Simulation summary

| crystal | space group | system | method | remark | density of states at the Fermi level [states/eV per atom] |
|---|---|---|---|---|---|
| Li2In3Sn2Pb | Pmmm | - | DFT-PBEsol | - | 0.449 |
| WCrO6 | P4/mmm | at a pressure of 3 GPa | DFT-PBE | doubtful | 0.616 |